Calculated properties

Al on Si's site next to Se on Si's site in diamond cubic Si (Fd-3m) (charge 0, spin 1/2, about C3v symmetry, nucleus: Si with 4 Si at 2.35 to 2.36 Å, 5.83 Å from the atom with the most spin, mean of 3 alike) was studied in r²SCAN on HSE06 geometries (remark: probably depends on the cell's size), where its ∫(ρ↑ − ρ↓) dV over the atom's Voronoi cell equals 0.005 electrons.
Within r²SCAN+rVV10, Zn/Cu(111) (single adatom) is found to have a d_min(adatom–Cu) at the lowest-energy adsorption site of 2.41 Å, a height above the topmost atom of the clean surface at the most stable adsorption site of 1.89 Å, a Bader charge in the most favourable adsorption site of 0.20 e, a magnitude of the adatom's Hirshfeld magnetic moment (spin only) at the lowest-energy site of 0.00 μ_B and a hcp−fcc hollow-site energy difference of 0.011 eV.
Within G0W0@ωB97X-D3(BJ)//ωB97X-D3(BJ), gaseous In(tBu)2 (name: bis(tert-butyl)indium) (remark: not checked against measurements) is found to have a BE of occupied level 7 (levels counted from the highest, degeneracies grouped) of 11.7 eV, a BE of occupied level 8 (levels counted from the highest, degeneracies grouped) of 13.0 eV, a BE of occupied level 9 (levels counted from the highest, degeneracies grouped) of 13.5 eV, a BE of occupied level 10 (levels counted from the highest, degeneracies grouped) of 14.8 eV, a BE of occupied level 11 (levels counted from the highest, degeneracies grouped) of 15.1 eV and a BE of occupied level 12 (levels counted from the highest, degeneracies grouped) of 15.7 eV.
Within ωB97M-V//r²SCAN+rVV10, the reaction O-H* + SiH(NMe2)3 → O-SiH(NMe2)2* + HNMe2 (first ligand exchange) on chlorinated α-Al2O3(0001), with 5.1 terminal Cl and 5.1 bridging OH per nm² (1.37 nm² cell) (remark: r2SCAN+rVV10 missed its lab check on barriers; the path ends above the lowest product, and the step's own rise may be far lower) is found to have an Ea,overall incl. desorption (largest energy increase from any state to a later one) of 2.88 eV.
atomic N adsorbed on AlN(10-10), with one NH2 on each top Al and one H on each top N (surface coverage 1.08 /nm²) was studied in rev-vdW-DF2//r²SCAN+rVV10 (remark: not checked against measurements; at best metastable, as a reacted form is lower in r2SCAN+rVV10), where its adsorption energy, defined as E(adsorbate/surface) − E(surface) − E(free adsorbate) equals -0.23 eV and its adsorption energy relative to ½ N2 equals 4.93 eV.
The band of the antisymmetric N-H stretch of weakly hydrogen-bonded NH2 bonded to Hf and Si (the higher in wavenumber of 2 such; one mode per cell) at the reacting site before the step N-HfCl(NH2)2* + NH3 → N-Hf(NH2)3* + HCl (earlier: HfCl4 binds at N-H and loses Cl as HCl, then NH3 replaces the grafted group's Cl with NH2, releasing HCl (twice)) on β-Si3N4(0001) with 6.0 NH2/nm² and 6.0 NH/nm² (1.5 nm² surface cell) was studied in rev-vdW-DF2, where its mean length of the bonds involved in the stretch equals 1.021 Å.
SiCl4 on Si-terminated tetragonal WSi2(112) in the presence of preadsorbed bromine (6.4 × 10¹⁴ atoms/cm²) (supercell area of 1.24 nm²) was studied in RPBE//rev-vdW-DF2 (remark: the same calculation in rev-vdW-DF2 missed its lab check on clean surfaces; the surface itself rearranges; the layer rearranges into a lower form than its reference; the layer has a lower arrangement that the search missed), where its energy of adsorption (negative = exothermic) equals 0.14 eV and its change in E_ads with respect to the pristine surface (positive = less strongly bound) equals -0.09 eV.
Within harmonic transition-state theory on RPBE//rev-vdW-DF2, the Co(0001) surface reaction step Al(CH3)3Cl(s) + CoCl(s) → Al(CH3)2Cl(s) + Co(CH3)Cl(s), with (s) denoting an adsorbed surface species (remark: a bond is so stretched that an adsorbate may be little more than its pieces; the barrier may be far too high, as the path may not begin at the reactant's lowest pose; only an estimate, as no saddle converged; a reactant or product has no intact minimum) is found to have a log₁₀(k1/s⁻¹), forward step, per site with θ = 1 for each adsorbed reactant, T = 200 °C of 4.5, a log₁₀(k1/s⁻¹), forward step, per site with θ = 1 for each adsorbed reactant, T = 300 °C of 6.0 and a log₁₀(k1/s⁻¹), forward step, per site with θ = 1 for each adsorbed reactant, T = 400 °C of 7.0.